DFT results

HSE06 on r2SCAN geometries gives a Ga atom (neighbours O at 1.91, 1.93, 2.05, 2.10 and 2.12 Å; H at 1.76 Å; nearest metal Ga at 2.99 Å; 1.76 Å from the defect) at an O vacancy holding one H (charge -1; as H on metal; the missing O was bonded to 2 In and 1 Ga; nearest metals Zn at 1.5 Å, In at 1.9 Å, Zn at 2.1 Å, Zn at 2.6 Å and Ga at 3.0 Å) in melt-quenched amorphous InGaZnO4 (quench rate 270 K/ps) (remark: such values missed their lab check; a learned potential made the glass; metals trap two of the electrons, and in HSE06 such forms are almost never as stable as charge +1; includes a lasting rearrangement of the glass) a ⁷¹Ga quadrupolar coupling constant C_Q of 17.5 MHz and an EFG asymmetry parameter η of 0.50.